Calculated properties

BaBiAuTe3 (#63) by r²SCAN+rVV10 → mass density 7.94 g cm⁻³, cohesive energy of the solid 3.48 eV per atom
MnBe2 (#194) by DFT-PBE → net magnetization 0.00 μ_B/atom
Ta3Ni2RuSi3 (#38) by DFT-PBE → mass density 11.10 g cm⁻³, energy relative to the most stable decomposition products 74 meV per atom, cohesive energy of the solid 6.65 eV per atom, Fermi-level density of states 0.63 per eV per atom
Bi4Al3I13 (#8) by r²SCAN+D4 → volume 43.3 Å³ per atom